1. Al₃Sc (space group Pm3̄m, No. 221), unsupported (100) film with a thickness of 0.61 nm, made, 3-layer slab, Al-terminated on both sides: r2SCAN meta-GGA (remark: this method missed its lab check on elements' work functions) Φ 4.55 eV
2. isolated K atom on defective free-standing ML 1H-NbS₂ (one V_S, upper S sublayer), landing site when arriving from above, periodic 47-atom sheet: rev-vdW-DF2 E_vac − E_F on the atom's side 5.00 eV
3. CN adlayer on the Si-terminated CoSi₂(111) surface, lateral cell area: 1.12 nm²: rev-vdW-DF2 (remark: the surface itself rearranges; at best metastable in rev-vdW-DF2; lies above a mixture of thinner and denser layers in rev-vdW-DF2) eΦ at an adsorbate coverage of 12.6 per nm² 8.44 eV, mean Bader charge per adsorbate at 12.6 per nm² -0.88 e
4. clean NiAl(110) surface after uptake of 13.0 Br atoms/nm², A = 0.92 nm² per surface cell: r2SCAN+rVV10 (remark: a rebuilt layer, which a real surface needn't reach; this method missed its lab check on level shifts) electron work function 6.13 eV, shift in work function (ΔΦ) caused by the surface modification 1.26 eV
5. MoP (space group P-6m2), free-standing 0.84 nm thick (10-10) film, 6 atomic layers, unlike faces with the top one P-terminated: PBEsol on rescaled r2SCAN geometries (remark: this method missed its lab check on elements' work functions) mean work function φ (upper and lower surfaces) 4.80 eV
6. Bi adatom on free-standing graphene with a hexavacancy (one six-membered ring missing) whose 6 rim atoms are replaced by O, relaxed adsorbed position, 66 atoms per periodic cell of the sheet: r2SCAN+rVV10 E_vac − E_F on the atom's side 4.20 eV
7. adsorbed layer of O atoms on Ru(101̄1), lateral cell area: 0.93 nm²: rev-vdW-DF2 eΦ at an adsorbate coverage of 1.1 per nm² 5.36 eV, mean Bader charge per adsorbate at 1.1 per nm² -0.84 e, eΦ at an adsorbate coverage of 4.3 per nm² 5.87 eV, mean Bader charge per adsorbate at 4.3 per nm² -0.82 e, eΦ at an adsorbate coverage of 7.6 per nm² 6.28 eV, mean Bader charge per adsorbate at 7.6 per nm² -0.79 e
8. NTa (space group P6̄m2, No. 187), unsupported (112̄0) film with a thickness of 1.17 nm, made, 8 ML thick: RPBE on rescaled r2SCAN geometries (remark: this method missed its lab check on elements' work functions) Φ 4.15 eV